When Sn2SrCaTi4O12 [I4/mmm] is calculated with DFT-PBEsol, the calculated band gap is 1.3 eV.
When Si<sub>8</sub>CGe<sub>7</sub> [C2] (ε<sub>biax</sub> = +1.5% in the (001) plane) is calculated with GLLB-SC, the calculated band gap is 0.6 eV.
When ordered Hf<sub>0.6</sub>Zr<sub>0.4</sub>N [R-3m] (+1.5% strain applied along the [010] axis) is calculated with DFT-PBE, the calculated band gap is 0.0 eV.
When Pb2Si3C3Sn2 [R3m] is calculated with rVV10, the calculated band gap is 0.0 eV.
When HgPbSTe [P3m1] is calculated with rSCAN, the calculated band gap is 0.0 eV.
We ran HSE06@PBE on zirconia (ZrO<sub>2</sub>) [Pbcn] and found that its calculated band gap is 6.2 eV. Experiment gives ZrO2 (phase not stated) a band gap of 5.8 eV.
When iron phosphorus trisulfide (FePS<sub>3</sub>) [C2/m] is calculated with HSEsol (remark: not the ground state), the calculated band gap is 2.6 eV.
We ran DFT (LDA) on ZrAuSiAs [P4/nmm] and found that its calculated band gap is 0.0 eV.
We ran LAK on RbYOTe [Pmm2] (ε<sub>biax</sub> = -1.5% in the (001) plane) and found that its calculated band gap is 0.3 eV.
We ran DFT (LDA) on ZrSiC2 [P3m1] and found that its calculated band gap is 0.8 eV.
We ran DFT-PBE on ordered Sc<sub>0.5</sub>In<sub>0.5</sub>N [C2/m] (ε<sub>biax</sub> = -0.5% in the (001) plane) and found that its calculated band gap is 1.5 eV.
We ran HSE06@PBE on tetragonal hafnium oxide (+3% strain applied along the [100] axis) and found that its calculated band gap is 6.3 eV. As measured, unstrained HfO2 (monoclinic, P21/c) has a band gap of 5.8 eV.
We ran PBE+D3(BJ) on MoNbSe4 [P-6m2] (-0.8% biaxial strain in the (0001) plane) and found that its calculated band gap is 0.0 eV.
We ran DFT-PBEsol on an atomically thin sheet of ordered Zr<sub>0.5</sub>Ti<sub>0.5</sub>SnTe<sub>4</sub> and found that its calculated band gap is 0.0 eV.
When CuIn [P4/mmm] is calculated with DFT-PBE, the calculated band gap is 0.0 eV.
We ran revPBE on ordered In<sub>0.25</sub>Al<sub>0.75</sub>Sb [Pm] (lattice parameters set to InGa<sub>3</sub>Sb<sub>4</sub> values) and found that its calculated band gap is 0.8 eV.